Calculated properties

WC run on In4LiF5 (R-3m) finished: energy of formation = -1.8 eV per atom
PBE run on Nb4VSi (P4/mcc) finished: energy of formation = -0.1 eV per atom